At the DFT (LDA) level, Al$_{2}$In$_{2}$N$_{3}$P (Pmm2, orthorhombic) (+1.5% uniaxial deformation along [100]) shows a distance from nitrogen to the furthest atom in its first coordination sphere of 2.169 Å and an average lateral strain of -0.505 %.
According to WC, Cs$_{2}$I$_{3}$Rb (I4/mmm, tetragonal) has an electron effective mass of 0.34 m₀.
At the SCAN level, TiBiFe2O6 (R3) shows a mean density of states in a window of roughly ±0.2 eV centred on E$_{F}$ of 0.704 states/eV per atom and a max. atomic spin moment m$_{s}$ of 3.838 Bohr magnetons.
According to DFT-PBEsol, Ni$_{3}$Te$_{2}$ (P2$_{1}$/m, monoclinic) has a mean density of states in a window of roughly ±0.2 eV centred on E$_{F}$ of 0.816 states/eV per atom.